First-principles data

* Cu (Fm3̄m), interstitial-substitutional B-F pair (F on the Cu site), 108-atom host supercell: PBEsol on rescaled r²SCAN geometries (remark: not checked against measurements; the lone B has another site of nearly the same energy; the interaction reaches far, so further shells and periodic images may matter; only an order of magnitude, with no vibrational entropy) base-10 logarithm of the mass-action constant for pair formation at 100 °C (dilute solution, concentrations per host atom) 14.2, base-10 logarithm of the mass-action constant for pair formation at 400 °C (dilute solution, concentrations per host atom) 7.6
* Al (Fm3̄m), W_Al-N_i pair, 108-atom host supercell: RPBE on rescaled r²SCAN geometries (remark: not checked against measurements; takes r2SCAN's k-mesh correction, which is too large for this functional; the interaction reaches far, so further shells and periodic images may matter; may not be converged with the k-mesh; only an order of magnitude, with no vibrational entropy) base-10 logarithm of the mass-action constant for pair formation at 100 °C (dilute solution, concentrations per host atom) 3.1, base-10 logarithm of the mass-action constant for pair formation at 400 °C (dilute solution, concentrations per host atom) 2.2